compound  symmetry  system  method  remark  result
nickel monosilicide  Pnma, orthorhombic  diffusion of interstitial oxygen  PBEsol on rescaled r2SCAN geometries  not checked against measurements  migration barrier for diffusion along [010] (without zero-point energy) 0.44 eV; migration barrier for diffusion along [010] (with zero-point energy from r2SCAN) 0.41 eV
rhodium monosilicide  Pnma, orthorhombic  diffusion of interstitial helium, He kicks out Si and takes its lattice site en route  DFT (r2SCAN)  not checked against measurements  migration barrier for diffusion along [010] (without zero-point energy) 0.92 eV; migration barrier for diffusion along [010] (with zero-point energy) 0.87 eV
dinickel silicide  Pnma, orthorhombic  diffusion of interstitial bromine, at the energy minimum Br displaces one Si atom and sits on its lattice site  RPBE on rescaled r2SCAN geometries  not checked against measurements; the whole cell distorts with the interstitial, so it may depend much on the cell's size; the small cell strains the interstitial, raising its energy; the small cell strains the saddle, raising its energy; the whole cell distorts at a saddle, so it may depend much on the cell's size; an unconverged hop may be higher; a lower path may have been missed  migration barrier for diffusion along [010] (without zero-point energy) 0.76 eV; migration barrier for diffusion along [010] (with zero-point energy from r2SCAN) 0.76 eV